Formula	Symmetry	Case	Functional	Remark	Energy of substitution [eV]
NbRhCuIn	F-43m	substitutional vanadium on the Nb site, substitution level 1/8	DFT-HSE06	-	0.66
ordered Hg<sub>0.5</sub>Zn<sub>0.5</sub>Te	I-42d	substitutional Sb on the Te site (SbTe), substitution level 1/16	DFT-HSE06	-	1.56
LaIn<sub>2</sub>BiTe<sub>4</sub>	P2/m	substitutional Ti on the Bi site (TiBi), substitution level 1/4	DFT-r2SCAN	-	-1.03
ordered WS<sub>1.75</sub>Te<sub>0.25</sub>	Pm	substitutional Se on the S site (SeS) (site 7 of 7), substitution level 1/28	rVV10	-	0.65
Pt2Si	P31m	Zn substituting for Pt (4-fold site), 1 in 18	SevenNet-l3i5 (machine-learned potential)	-	0.83
Ir<sub>2</sub>Zn<sub>2</sub>Ga	P4/mbm	substitutional Sn on the Zn site (SnZn), substitution level 1/12	optPBE-vdW	doubtful: it includes the strain energy of another functional's geometry	0.59
ZrCuGe<sub>2</sub>	P4/nmm	substitutional Si on the Ge site (SiGe) (4-fold site), substitution level 1/16	r²SCAN+SOC	doubtful: it includes the strain energy of another functional's geometry	-0.09
BaO<sub>2</sub>	Cmce	substitutional S on the O site (SO) (site 1 of 2), substitution level 1/16	DFT-r2SCAN	-	0.50